[HSE06] monoclinic Br4CePu [No. 10]: computed band gap = 0.00 eV
[GW (G0W0@r2SCAN)] cubic CaF6Sn [No. 225]: computed band gap = 10.98 eV